1. gaseous V(NtBu)Br3, name: tribromo(tert-butylimido)vanadium: ωB97M-V//ωB97X-D3(BJ) weight of V-centered 3d orbitals in the relaxed anion's excess-electron orbital 75 %, weight of Br-centered 4p orbitals in the relaxed anion's excess-electron orbital 20 %, root-mean-square radius of the excess electron's orbital at the optimized anion geometry 1.4 Å